Hf2CoAl4 (Cm), on the lattice of Ti2CoAl4 / r2SCAN+rVV10 / electronic density of states near the Fermi level (within about 0.2 eV) 0.583 states/eV per atom
SrZrSb2 (#166) / HSE / electronic density of states near the Fermi level (within about 0.2 eV) 0.149 states/eV per atom
YPdAl5 (#123), +0.5% uniaxial strain along [100] / v2-sregTM / electronic density of states near the Fermi level (within about 0.2 eV) 0.311 states/eV per atom
La5RuSe4 (#87) / DFT-LDA / electronic density of states near the Fermi level (within about 0.2 eV) 0.911 states/eV per atom
Ti4RuCo4Ni (#123) / DFT-LDA / electronic density of states near the Fermi level (within about 0.2 eV) 0.945 states/eV per atom
AgAuS2 (#12), +2.25% biaxial strain in the (010) plane / r2SCAN-L / electronic density of states near the Fermi level (within about 0.2 eV) 0.087 states/eV per atom
CuAlGaTe4 (P222) / HSE / electronic density of states near the Fermi level (within about 0.2 eV) 0.383 states/eV per atom
MnPtFeSn (#216), at 4 GPa / r²SCAN / electronic density of states near the Fermi level (within about 0.2 eV) 0.500 states/eV per atom / mean magnitude of the group velocity on the Fermi surface 4.687 10⁵ m/s / spin polarization P close to the Fermi level -4.02 % / largest on-site spin moment 3.588 μB
CaAg2PbSSe3 (#1), at 0.5 GPa / GGA-PBEsol / electronic density of states near the Fermi level (within about 0.2 eV) 0.487 states/eV per atom
TiNiCu2 (#11) / HSE / electronic density of states near the Fermi level (within about 0.2 eV) 0.308 states/eV per atom
Sc2FeTl4Sn2 (#139) / GGA-PBEsol / electronic density of states near the Fermi level (within about 0.2 eV) 0.734 states/eV per atom / largest on-site spin moment 1.380 μB
InMgSb (#160), -2.4% biaxial strain in the (0001) plane / GGA-PBEsol / electronic density of states near the Fermi level (within about 0.2 eV) 0.334 states/eV per atom / energy difference ΔE with respect to the unstrained lattice 5.188 meV/atom / half-trace of the in-plane stress tensor (compression negative) -1.379 GPa